At the r²SCAN level, ordered ScTe$_{0.25}$Se$_{0.75}$ (Pmmm) shows a 3d-projected local density of states at the Fermi level per eV per scandium atom of 1.07, a 5s-projected local density of states at the Fermi level per eV per tellurium atom of 0.006, a 5p-projected local density of states at the Fermi level per eV per tellurium atom of 0.064 and a 4p-projected local density of states at the Fermi level per eV per selenium atom of 0.064.
According to r2SCAN+U, CoF$_{9}$Rb$_{3}$Zn$_{2}$ (P-3m1) has a basal-plane hole effective mass of 43 mₑ.
At the r²SCAN level, KMnOsO6 (P312, no. 149) shows an energy above the ground-state hull of 70 meV atom⁻¹, an atomization energy per atom of 4.79 eV atom⁻¹, a ρ of 4.83 g/cm^3 and a DFT+SOC formation energy of -1.542 eV atom⁻¹.
At the r²SCAN level, GaRe$_{4}$Ti$_{5}$ (P4/mmm) shows a mean atomic volume of 15.1 A^3/atom.